Relaxed structures from a DFT study of Fe on B's site at the As core of the 30° Shockley partial in BAs (F-43m)

They can include metastable forms and reference structures, such as a clean host or a free molecule. Learned potentials proposed many of the starting structures, and made any amorphous part.

The defect in the dipole's cell (As288B287Fe, charge +1, net moment 2.7 μB), relaxed in r2SCAN:
576
Lattice="18.0959 -16.6167 0.8433 17.1672 16.6167 -0.6945 0 0 13.5337" pbc="T T T"
As 10.573 7.984 -0.267
B 24.258 8.636 -0.211
B 12.541 8.656 -0.167
Fe 8.448 2.995 -0.076
As 14.53 5.178 -0.109
As 20.399 5.178 -0.091
B 16.485 5.866 -0.088
B 22.338 5.875 -0.137
As 16.465 7.938 -0.104
As 22.318 7.936 -0.147
B 18.419 8.623 -0.101
As 12.553 10.734 -0.148
As 18.423 10.694 -0.078
B 14.527 11.406 -0.087
B 20.374 11.378 -0.098
As 18.514 2.414 -0.014
B 14.593 3.104 -0.046
B 20.448 3.11 -0.043
As 20.396 13.447 -0.042
As 14.573 13.479 -0.019
B 16.546 14.169 0.003
As 16.668 -0.353 0.096
B 12.807 0.327 0.092
B 18.597 0.341 0.072
B 22.656 -2.405 0.225
As 10.915 -0.404 0.172
B 10.945 -2.484 0.265
As 24.708 -5.843 0.377
B 9.051 -5.302 0.404
As 9.052 -3.282 0.401
As 26.687 -3.014 0.421
As 7.09 -5.938 0.498
B 26.682 -5.126 0.47
B 5.168 -2.491 0.612
As 5.212 -0.398 0.744
B 28.707 -2.372 0.772
B 3.334 0.348 0.823
As 34.772 -0.354 0.967
B 32.855 0.354 1.016
As 3.521 2.433 1.002
B 5.524 3.109 1.047
As 5.594 5.194 1.134
As 28.853 -0.295 1.155
B 29.113 3.185 1.295
As 29.139 5.233 1.324
B 7.574 5.892 1.309
B 25.253 5.912 1.444
B 9.568 8.671 1.39
As 27.181 2.522 1.487
As 11.57 5.169 1.502
As 23.322 5.193 1.542
As 13.52 7.95 1.541
As 25.239 7.959 1.451
As 9.832 2.254 1.645
As 21.437 2.422 1.649
B 11.698 3.083 1.631
B 23.362 3.127 1.584
As 17.473 5.176 1.614
B 13.533 5.868 1.563
B 19.419 5.865 1.601
As 19.396 7.933 1.587
B 15.484 8.631 1.584
B 21.343 8.619 1.557
As 15.495 10.708 1.607
As 21.341 10.682 1.575
B 17.457 11.393 1.623
B 21.535 0.35 1.732
As 15.587 2.412 1.675
B 17.528 3.104 1.666
As 17.496 13.468 1.685
B 19.453 14.16 1.675
B 17.743 -13.473 1.84
As 8.105 -0.558 1.751
As 13.757 -0.366 1.817
As 19.603 -0.348 1.766
As 25.398 -0.294 1.753
B 15.686 0.339 1.781
As 15.788 -14.172 1.853
As 17.796 -11.401 1.904
B 19.758 -10.712 1.917
As 19.779 -8.636 1.947
B 15.866 -7.946 1.946
As 15.852 -5.877 1.937
B 17.799 -5.185 1.925
As 17.755 -3.114 1.878
B 13.844 -2.438 1.896
B 19.699 -2.42 1.873
B 9.962 0.237 1.887
B 13.914 -10.699 1.958
As 13.92 -8.637 1.978
B 21.743 -7.947 1.987
As 21.737 -5.868 1.973
B 11.949 -5.217 1.996
B 23.699 -5.167 2.035
As 11.919 -3.153 1.962
As 23.667 -3.089 1.966
B 25.62 -2.356 2.022
As 25.688 -8.633 2.142
B 10.024 -7.982 2.08
As 10.016 -5.932 2.088
B 8.071 -2.568 2.083
As 27.678 -5.846 2.207
B 6.12 -5.259 2.215
B 27.166 0.57 2.175
As 6.132 -3.208 2.252
B 29.665 -5.188 2.375
B 6.347 0.313 2.399
As 29.706 -3.109 2.45
B 31.709 -2.438 2.523
As 2.379 -0.362 2.497
B 0.461 0.35 2.547
As 31.902 -0.353 2.693
As 6.564 2.381 2.733
B 30.024 0.35 2.777
As 30.079 2.453 2.928
As 8.588 5.135 3.037
B 28.168 5.921 3.037
B 8.601 3.016 3.099
B 26.208 3.286 3.139
As 26.207 5.289 3.133
As 10.555 7.955 3.116
B 10.56 5.855 3.151
B 22.345 5.873 3.246
As 22.322 7.935 3.236
B 12.529 8.64 3.217
B 24.267 8.624 3.173
As 12.543 10.726 3.238
As 12.678 2.398 3.35
As 24.326 2.458 3.28
B 20.455 3.108 3.34
As 14.532 5.177 3.278
As 20.404 5.177 3.292
B 16.486 5.867 3.296
As 16.467 7.94 3.279
B 18.422 8.626 3.283
As 18.428 10.699 3.304
B 14.519 11.401 3.3
B 20.383 11.385 3.284
As 20.417 13.458 3.336
B 24.363 0.369 3.392
As 18.521 2.414 3.37
B 14.611 3.102 3.358
As 14.563 13.477 3.372
B 16.536 14.168 3.393
As 18.692 -14.176 3.523
B 20.663 -13.477 3.544
As 16.687 -0.352 3.477
As 22.478 -0.335 3.462
B 12.762 0.322 3.505
B 18.619 0.342 3.452
B 14.845 -13.465 3.571
As 14.88 -11.396 3.629
As 20.731 -11.403 3.609
B 16.829 -10.706 3.607
As 16.842 -8.635 3.633
B 18.796 -7.946 3.635
As 18.785 -5.873 3.625
B 14.872 -5.192 3.631
B 20.739 -5.184 3.645
As 14.831 -3.124 3.589
As 20.695 -3.111 3.591
B 16.767 -2.424 3.559
B 22.642 -2.405 3.612
As 10.843 -0.442 3.604
B 22.711 -10.724 3.664
As 11.004 -8.651 3.747
As 22.733 -8.636 3.694
B 12.946 -7.954 3.683
As 12.933 -5.893 3.677
B 10.943 -2.49 3.672
B 24.702 -7.935 3.798
As 24.71 -5.843 3.763
B 9.028 -5.241 3.794
As 9.017 -3.175 3.795
As 26.702 -3.028 3.798
As 7.089 -5.937 3.884
B 26.688 -5.132 3.852
B 5.206 -2.479 3.985
B 27.228 0.566 4
B 28.735 -2.39 4.134
As 5.344 -0.39 4.092
B 3.414 0.342 4.174
As 34.745 -0.355 4.376
As 28.985 -0.318 4.417
B 32.823 0.352 4.429
As 3.559 2.429 4.368
B 5.563 3.106 4.429
As 5.602 5.188 4.52
B 29.131 3.193 4.644
As 27.212 2.514 4.718
As 29.144 5.238 4.698
B 7.588 5.849 4.686
B 9.566 8.664 4.773
As 9.633 2.348 4.916
As 11.562 5.165 4.884
As 23.32 5.195 4.934
B 13.529 5.862 4.946
B 25.251 5.913 4.857
As 13.516 7.943 4.923
As 25.24 7.959 4.854
B 21.342 8.618 4.939
As 25.525 -0.279 5.014
As 21.433 2.422 5.042
B 11.608 3.081 4.967
B 23.357 3.13 4.976
As 17.475 5.176 4.997
B 19.42 5.865 4.983
As 19.396 7.932 4.97
B 15.483 8.628 4.966
As 15.496 10.704 4.988
As 21.338 10.679 4.959
B 17.459 11.391 5.004
B 21.516 0.35 5.141
As 15.6 2.412 5.063
B 17.536 3.105 5.054
As 17.502 13.466 5.063
B 19.461 14.161 5.05
As 15.78 -14.173 5.245
B 17.737 -13.473 5.229
As 13.779 -0.366 5.188
As 19.592 -0.348 5.169
B 15.7 0.339 5.155
As 17.794 -11.4 5.289
B 13.917 -10.696 5.337
B 19.758 -10.709 5.302
As 19.779 -8.633 5.33
B 15.867 -7.944 5.33
As 15.852 -5.877 5.323
B 17.798 -5.185 5.309
As 11.927 -3.163 5.346
As 17.753 -3.114 5.264
As 23.68 -3.076 5.345
B 13.849 -2.439 5.277
B 19.696 -2.42 5.261
B 9.808 0.29 5.266
As 13.922 -8.635 5.362
B 21.745 -7.945 5.371
As 21.741 -5.864 5.355
B 11.953 -5.223 5.38
B 23.705 -5.159 5.417
B 25.646 -2.343 5.385
As 25.696 -8.66 5.515
B 10.024 -7.984 5.453
As 10.018 -5.936 5.454
As 27.674 -5.851 5.593
B 6.113 -5.262 5.601
As 6.115 -3.212 5.648
B 8.044 -2.566 5.552
B 29.657 -5.186 5.764
As 29.692 -3.101 5.845
B 6.235 0.334 5.845
B 31.688 -2.433 5.914
As 8.037 -0.562 5.918
As 2.412 -0.361 5.854
B 0.493 0.35 5.908
As 31.803 -0.342 6.107
As 6.527 2.398 6.147
B 29.853 0.383 6.199
As 30.027 2.465 6.317
As 8.574 5.141 6.438
B 28.174 5.909 6.419
B 8.565 3.035 6.494
B 26.27 3.116 6.512
As 26.242 5.199 6.51
B 10.553 5.853 6.537
As 10.553 7.952 6.499
B 22.339 5.875 6.63
As 22.318 7.936 6.62
B 12.528 8.636 6.598
B 24.259 8.635 6.555
As 12.545 10.72 6.618
B 24.513 0.381 6.74
As 12.634 2.402 6.704
As 24.35 2.441 6.655
B 14.585 3.106 6.723
B 20.451 3.11 6.726
As 14.529 5.179 6.659
As 20.401 5.178 6.677
B 16.485 5.866 6.679
As 16.465 7.939 6.663
B 18.42 8.624 6.666
As 18.424 10.696 6.688
B 14.521 11.398 6.679
B 20.376 11.381 6.668
As 14.569 13.474 6.747
As 20.4 13.452 6.722
As 22.559 -0.334 6.822
B 18.6 0.342 6.842
As 18.518 2.414 6.757
B 16.543 14.166 6.768
As 18.708 -14.175 6.896
B 20.683 -13.479 6.912
B 16.762 -2.425 6.945
As 10.909 -0.389 6.939
As 16.671 -0.353 6.866
B 12.804 0.331 6.86
B 14.817 -13.471 6.957
As 14.87 -11.399 7.013
As 20.736 -11.404 6.988
B 16.823 -10.708 6.989
B 22.713 -10.726 7.048
As 16.841 -8.636 7.016
B 18.795 -7.945 7.017
As 18.787 -5.871 7.008
B 14.868 -5.193 7.016
B 20.742 -5.18 7.027
As 14.827 -3.123 6.975
As 20.703 -3.106 6.971
B 10.942 -2.476 7.035
B 22.655 -2.402 6.991
As 10.999 -8.652 7.131
As 22.733 -8.639 7.076
B 12.943 -7.958 7.069
As 12.929 -5.897 7.064
As 24.709 -5.85 7.142
B 24.706 -7.95 7.172
B 9.052 -5.304 7.172
B 26.682 -5.128 7.236
As 9.053 -3.284 7.17
As 26.687 -3.016 7.187
As 7.09 -5.94 7.264
B 5.174 -2.477 7.37
B 28.706 -2.374 7.539
As 5.223 -0.374 7.5
B 3.337 0.351 7.585
As 34.768 -0.356 7.73
B 32.852 0.353 7.78
As 3.534 2.435 7.76
B 5.543 3.113 7.83
As 28.852 -0.295 7.922
As 5.591 5.193 7.914
B 29.113 3.184 8.061
As 29.139 5.233 8.091
B 7.577 5.86 8.078
B 25.253 5.912 8.211
As 25.24 7.959 8.218
B 9.565 8.664 8.155
As 9.646 2.366 8.286
As 27.181 2.522 8.254
As 11.564 5.174 8.267
As 23.323 5.194 8.309
B 13.53 5.867 8.329
As 13.516 7.946 8.308
B 15.482 8.63 8.349
B 21.343 8.619 8.323
As 21.34 10.681 8.34
As 15.581 2.413 8.439
As 21.439 2.422 8.417
B 11.608 3.094 8.35
B 17.525 3.105 8.434
B 23.364 3.128 8.352
As 17.472 5.176 8.38
B 19.419 5.864 8.368
As 19.396 7.932 8.354
As 15.492 10.706 8.373
B 17.455 11.391 8.389
As 17.494 13.466 8.45
B 19.45 14.158 8.438
As 8.089 -0.566 8.519
As 19.605 -0.348 8.534
As 25.398 -0.293 8.519
B 15.683 0.341 8.548
B 21.536 0.351 8.499
As 15.783 -14.172 8.614
B 17.734 -13.473 8.597
As 17.756 -3.114 8.646
B 19.7 -2.42 8.64
As 13.752 -0.361 8.584
B 9.901 0.312 8.595
As 17.794 -11.4 8.668
B 13.914 -10.7 8.725
B 19.756 -10.709 8.68
As 13.921 -8.639 8.746
As 19.777 -8.634 8.711
B 15.866 -7.946 8.713
As 15.853 -5.878 8.705
As 21.737 -5.867 8.737
B 17.799 -5.185 8.692
As 11.916 -3.146 8.728
As 23.666 -3.087 8.73
B 13.841 -2.434 8.664
B 10.024 -7.981 8.847
B 21.741 -7.946 8.751
B 11.947 -5.214 8.764
B 23.698 -5.164 8.796
B 25.62 -2.355 8.788
As 25.691 -8.653 8.9
As 10.015 -5.932 8.857
B 8.067 -2.572 8.851
B 27.167 0.57 8.942
As 27.677 -5.851 8.972
B 6.118 -5.26 8.978
As 6.126 -3.21 9.013
B 29.663 -5.192 9.141
As 29.705 -3.111 9.216
B 6.334 0.311 9.173
B 31.708 -2.44 9.289
As 2.371 -0.365 9.256
B 0.455 0.35 9.307
As 31.902 -0.354 9.458
B 30.024 0.35 9.543
As 6.531 2.383 9.52
As 30.079 2.453 9.695
As 8.572 5.155 9.821
B 28.169 5.921 9.804
B 8.556 3.045 9.874
B 26.209 3.286 9.907
As 26.208 5.289 9.9
B 10.553 5.858 9.92
As 10.553 7.958 9.884
B 24.267 8.626 9.939
As 24.328 2.458 10.047
As 14.528 5.179 10.042
B 22.345 5.873 10.013
As 16.465 7.938 10.045
As 22.321 7.935 10.003
B 12.528 8.64 9.984
B 18.42 8.624 10.049
As 12.543 10.727 10.005
B 20.378 11.379 10.05
As 12.629 2.404 10.087
As 18.52 2.414 10.135
B 14.582 3.106 10.107
B 20.455 3.108 10.106
As 20.404 5.177 10.059
B 16.484 5.865 10.062
As 18.425 10.695 10.07
B 14.519 11.401 10.067
As 20.408 13.449 10.1
As 14.563 13.477 10.138
As 16.685 -0.352 10.242
As 22.479 -0.335 10.229
B 18.618 0.342 10.218
B 24.364 0.369 10.159
B 16.536 14.167 10.159
As 18.678 -14.175 10.274
B 14.845 -13.465 10.337
B 20.637 -13.474 10.284
B 16.766 -2.424 10.325
As 10.813 -0.394 10.338
B 12.744 0.334 10.264
As 14.88 -11.397 10.395
As 20.723 -11.4 10.371
B 16.828 -10.707 10.372
B 22.702 -10.717 10.434
As 16.843 -8.636 10.399
B 12.946 -7.954 10.449
B 18.796 -7.946 10.401
As 12.933 -5.892 10.442
As 18.785 -5.874 10.392
B 14.871 -5.192 10.397
B 20.739 -5.183 10.411
As 14.831 -3.123 10.354
As 20.696 -3.111 10.357
B 10.927 -2.464 10.422
B 22.643 -2.405 10.378
As 11.005 -8.651 10.514
As 22.728 -8.631 10.458
B 24.698 -7.926 10.547
As 24.708 -5.838 10.518
As 7.088 -5.934 10.649
B 9.027 -5.238 10.561
B 26.687 -5.131 10.615
As 9.011 -3.17 10.564
As 26.702 -3.027 10.563
B 5.193 -2.498 10.744
As 5.312 -0.423 10.844
B 27.228 0.566 10.767
B 28.735 -2.389 10.9
B 3.394 0.338 10.931
As 34.745 -0.355 11.141
As 3.498 2.431 11.102
As 28.986 -0.318 11.183
B 32.823 0.352 11.195
B 5.459 3.106 11.157
As 5.587 5.194 11.287
B 29.133 3.192 11.412
B 7.567 5.917 11.438
As 27.213 2.514 11.486
As 29.145 5.237 11.465
B 9.565 8.675 11.538
As 9.653 2.347 11.64
B 25.251 5.914 11.623
As 25.239 7.961 11.621
B 11.608 3.092 11.74
B 23.357 3.13 11.743
As 11.562 5.178 11.652
As 23.32 5.195 11.701
B 13.53 5.867 11.712
B 19.419 5.864 11.749
As 13.519 7.948 11.691
As 19.395 7.931 11.736
B 15.484 8.629 11.732
B 21.341 8.617 11.706
As 21.336 10.679 11.726
As 25.526 -0.279 11.78
As 15.587 2.413 11.818
As 21.433 2.422 11.808
B 17.528 3.105 11.813
As 17.473 5.176 11.762
As 15.496 10.706 11.755
B 17.459 11.391 11.771
As 17.502 13.466 11.831
B 19.461 14.158 11.818
As 13.77 -0.363 11.946
As 19.592 -0.349 11.935
B 15.694 0.34 11.916
B 21.516 0.35 11.907
As 15.78 -14.173 12.011
B 17.737 -13.473 11.992
As 17.753 -3.114 12.03
B 13.845 -2.436 12.038
B 19.696 -2.421 12.027
B 9.799 0.297 12.043
As 17.792 -11.4 12.055
B 13.918 -10.696 12.104
B 19.754 -10.709 12.068
As 13.922 -8.635 12.128
As 19.778 -8.633 12.097
B 15.867 -7.945 12.097
B 21.743 -7.942 12.137
As 15.852 -5.877 12.089
As 21.74 -5.863 12.122
B 11.95 -5.217 12.139
B 17.798 -5.185 12.076
As 11.921 -3.15 12.1
As 23.68 -3.076 12.11
B 10.024 -7.982 12.22
As 10.017 -5.934 12.219
B 23.706 -5.159 12.18
B 25.646 -2.343 12.151
As 25.681 -8.621 12.264
B 8.04 -2.555 12.321
As 27.675 -5.843 12.358
B 6.112 -5.261 12.368
As 6.111 -3.213 12.415
B 29.659 -5.182 12.53
As 29.694 -3.098 12.611
As 2.408 -0.363 12.621
B 6.162 0.277 12.592
B 31.69 -2.431 12.681
As 8.016 -0.545 12.689
B 0.491 0.35 12.677
As 6.331 2.318 12.808
As 31.805 -0.34 12.875
B 29.855 0.383 12.966
As 30.03 2.465 13.086
As 8.586 5.293 13.159
B 28.175 5.909 13.185
B 26.27 3.117 13.278
As 26.242 5.199 13.276
B 10.573 5.902 13.301
As 24.349 2.44 13.422
B 24.513 0.381 13.507
As 12.649 2.4 13.474
As 22.559 -0.336 13.589
As 18.702 -14.176 13.665
B 14.821 -13.471 13.726
B 20.672 -13.48 13.679
As 14.825 -3.123 13.738
As 20.702 -3.106 13.738
B 16.76 -2.425 13.71
As 14.871 -11.399 13.781
As 20.731 -11.404 13.755
B 16.824 -10.709 13.758
B 22.705 -10.72 13.813
As 16.842 -8.636 13.784
As 22.731 -8.635 13.842
B 12.943 -7.956 13.833
B 18.796 -7.946 13.785
As 12.927 -5.893 13.826
As 18.787 -5.872 13.775
B 14.867 -5.192 13.781
B 20.743 -5.18 13.795
As 10.999 -8.652 13.897
B 24.702 -7.938 13.94
